formula; system; functional; remark; lower bound on log₁₀(r_Ru,ox/r_SiO2) for oxidized Ru at 150 °C; lower bound on log₁₀(r_Ru,ox/r_SiO2) for oxidized Ru at 250 °C; lower bound on log₁₀(r_Ru,ox/r_SiO2) for oxidized Ru at 350 °C; upper limit of log10 of the uptake rate on oxidized Ru over that on SiO2 at 150 °C; upper limit of log10 of the uptake rate on oxidized Ru over that on SiO2 at 250 °C; upper limit of log10 of the uptake rate on oxidized Ru over that on SiO2 at 350 °C
Ru(0001) capped with a disordered RuO2 layer bearing 3.8 OH/nm² (ruthenium native-oxide model) vs. amorphous SiO2 with 4.1 OH/nm²; initial uptake of tricarbonyl(1,3-cyclohexadiene)ruthenium with no inhibitor, precursor at 10 Pa; transition-state theory on optB88-vdW//r²SCAN+rVV10 (no better than guessing on published processes); "r2SCAN+rVV10 missed its lab check on sticking probabilities; first steps on ideal surfaces, not a film's selectivity; one patch of a glass that a learned potential made; the limits are for a further step that takes 1 s or no time; the slab has a lower form; this approach missed its lab check on selectivity; uptake on SiO2 may be too low"; -2.4; -2.8; -2.4; 10.0; 10.6; 8.9